Simulation summary

DFT-HSE06 predicts that F on C's site in 4H-SiC (P63mc) (on the quasi-cubic site of C, net spin 1 μB at charge 0 and 0 μB at charge -1, in a metastable form at charge -1) (remark: such values missed their lab check) has a spectral width of the emission at T = 0 K (h⁺ capture, initial q = -1) of 0.45 eV.
HISS predicts that the (Se_Si + Se_Si) complex in silicon (net spin 1 μB at charge +1 and 0 μB at charge 0) (remark: depends on the cell's size; such values missed their lab check) has a FWHM at 0 K of the luminescence from electron capture by a centre of charge +1 of 0.04 eV and a spectral width of the emission at T = 0 K (h⁺ capture, initial q = 0) of 0.05 eV.
HISS gives an Au_Hf center in monoclinic hafnium oxide (P21/c) (net spin 1 μB at charge -4 and 0 μB at charge -5) (remark: it has rearranged away from the named sites; one charge is never the lowest (negative U); an unsure charge correction; the host also self-traps holes; such values missed their lab check) a spectral width of the emission at T = 0 K (h⁺ capture, initial q = -5) of 0.46 eV.
DFT-HSE06 gives an O_P center in gallium phosphide (net spin 0 μB at charge +1 and 1 μB at charge 0) (remark: this level is far from its measurements; such values missed their lab check) a FWHM at 0 K of the luminescence from electron capture by a centre of charge +1 of 0.13 eV and a spectral width of the emission at T = 0 K (h⁺ capture, initial q = 0) of 0.21 eV.
DD-r²SCAN gives a Fe_Ge center in germanium (net spin 2 μB at charge 0 and 3 μB at charge -1, in a metastable form at charge -1) (remark: the spin is unsure; may be a broken-symmetry spin state; a lower electronic state was found; depends on the cell's size; such values missed their lab check) a FWHM at 0 K of the luminescence from electron capture by a centre of charge 0 of 0.05 eV and a spectral width of the emission at T = 0 K (h⁺ capture, initial q = -1) of 0.02 eV.
HISS gives a Zr_Si center in beta-silicon nitride (net spin 1 μB at charge -1 and 0 μB at charge -2) (remark: such values missed their lab check) a spectral width of the emission at T = 0 K (h⁺ capture, initial q = -2) of 0.76 eV.
HISS gives C on Si's site next to a vacancy of Si in zinc-blende SiGe (F-43m) (an ordered alloy, net spin 0 μB at charge 0 and 1 μB at charge -1) (remark: the same atoms are lower as another defect; the spin is unsure; such values missed their lab check) a FWHM at 0 K of the luminescence from electron capture by a centre of charge 0 of 0.10 eV and a spectral width of the emission at T = 0 K (h⁺ capture, initial q = -1) of 0.09 eV.
DFT-HSE06 predicts that an Au_i center in α-quartz silica (P3221) (net spin 1 μB at charge 0 and 0 μB at charge -1, in a metastable form at charge 0) (remark: one charge is never the lowest (negative U); such values missed their lab check) has a FWHM at 0 K of the luminescence from electron capture by a centre of charge 0 of 0.57 eV and a spectral width of the emission at T = 0 K (h⁺ capture, initial q = -1) of 0.55 eV.